{"formula": "a-InGaZnO₄ at a low density of 5.24 g/cm³", "case": "O atom (bonded to 1 In, 1 Ga and 1 Zn at 1.80 to 2.12 Å), defect-free quenched configuration #5", "xc": "r2SCAN", "remark": "such values missed their lab check; a learned potential made the glass", "¹⁷O quadrupole coupling C_Q (eQV_zz/h) [MHz]": 5.57, "ηQ": 0.65}